Computed values

Task: estimate the PET-OMat-S (machine-learned potential) result for Cd2Hg3S3Se2 [Imm2, No. 44] ((001) biaxial strain, ε = +2.4%).
Answer: average volume per atom 28.5 Å3/atom

Task: estimate the mBEEF result for TaNb2Bi3 [I41md, No. 109].
Answer: average volume per atom 22.2 Å3/atom

Q: What does r2SCAN give for SrCd2O3 [Immm, No. 71]?
A: The density is 6.680 g/cm3, the mean nearest-neighbour distance is 2.285 angstrom, the cell parameter a is 3.397 angstrom, the length of lattice vector b is 4.573 angstrom, the c-axis lattice parameter is 11.53 angstrom and the average Cd-site bond length (5 nearest neighbors) is 2.267 angstrom.

Q: What does r2SCAN give for TaIrZn [Imm2, No. 44]?
A: The formation enthalpy is -0.38 eV per atom.